Computed values

crystal; space group; system; theory; result
monoclinic niobium(IV) telluride; C2/m, #12; at 300 K; r2SCAN+rVV10; "median velocity of phonons carrying heat along the worst-conducting direction 0.99 km s⁻¹; median lifetime of heat-carrying phonons along the direction of lowest thermal conductivity 46 ps"
CoCu2O3; Pmmn, #59; at 600 K; r2SCAN+U; "median velocity of phonons carrying heat along the worst-conducting direction 1.8 km s⁻¹; median lifetime of heat-carrying phonons along the direction of lowest thermal conductivity 14 ps"
IrS4; P2_1/c, #14; at 600 K; r2SCAN+rVV10; "median velocity of phonons carrying heat along the worst-conducting direction 1.3 km s⁻¹; median lifetime of heat-carrying phonons along the direction of lowest thermal conductivity 38 ps"
MnSe4Te; C2/m, #12; at 600 K; r2SCAN+rVV10; "median velocity of phonons carrying heat along the worst-conducting direction 0.88 km s⁻¹; median lifetime of heat-carrying phonons along the direction of lowest thermal conductivity 16 ps"
ZnIn2O4 (zinc indate); Pnma, #62; at 300 K; r2SCAN; "median speed of heat-carrying phonons along the highest-κ direction 2.0 km s⁻¹; median lifetime of the phonons responsible for heat conduction along the easiest heat-flow direction 8.6 ps"
PtSnSe4; P2/m; at 300 K; r2SCAN+rVV10; "median velocity of phonons carrying heat along the worst-conducting direction 0.86 km s⁻¹; median lifetime of heat-carrying phonons along the direction of lowest thermal conductivity 56 ps"
Br6Na2Te; R-3, #148; at 300 K; r2SCAN+rVV10; "median speed of heat-carrying phonons along the highest-κ direction 0.98 km s⁻¹; median lifetime of the phonons responsible for heat conduction along the easiest heat-flow direction 5.4 ps"
CaGa2Te4; Cccm, #66; at 300 K; r2SCAN+rVV10; "median velocity of phonons carrying heat along the worst-conducting direction 1.4 km s⁻¹; median lifetime of heat-carrying phonons along the direction of lowest thermal conductivity 12 ps"
S2TeZr; P2_1/m, #11; at 600 K; r2SCAN+rVV10; "median velocity of phonons carrying heat along the worst-conducting direction 1.6 km s⁻¹; median lifetime of heat-carrying phonons along the direction of lowest thermal conductivity 39 ps"
K2MgS6Sn2; C2/m, #12; at 600 K; r2SCAN+rVV10; "median velocity of phonons carrying heat along the worst-conducting direction 1.7 km s⁻¹; median lifetime of heat-carrying phonons along the direction of lowest thermal conductivity 4.5 ps"
Pt2Se6Sn; C2/m, #12; at 300 K; r2SCAN+rVV10; "median speed of heat-carrying phonons along the highest-κ direction 2.1 km s⁻¹; median lifetime of the phonons responsible for heat conduction along the easiest heat-flow direction 32 ps"
RbZnBP2O8; P-1; at 600 K; r2SCAN; "median speed of heat-carrying phonons along the highest-κ direction 1.6 km s⁻¹; median lifetime of the phonons responsible for heat conduction along the easiest heat-flow direction 0.42 ps"
Ge(SO4)2; C2/c; at 300 K; r2SCAN+rVV10; "median velocity of phonons carrying heat along the worst-conducting direction 1.4 km s⁻¹; median lifetime of heat-carrying phonons along the direction of lowest thermal conductivity 8.5 ps"
CrSTe; P3m1, #156; at 300 K; r2SCAN+rVV10; "median velocity of phonons carrying heat along the worst-conducting direction 1.2 km s⁻¹; median lifetime of heat-carrying phonons along the direction of lowest thermal conductivity 39 ps"
Cu2MoO5; C2/m, #12; at 300 K; r2SCAN; "median speed of heat-carrying phonons along the highest-κ direction 2.4 km s⁻¹; median lifetime of the phonons responsible for heat conduction along the easiest heat-flow direction 4.2 ps"
ScUS3; Cmcm; at 600 K; r2SCAN; "median speed of heat-carrying phonons along the highest-κ direction 1.9 km s⁻¹; median lifetime of the phonons responsible for heat conduction along the easiest heat-flow direction 4.7 ps"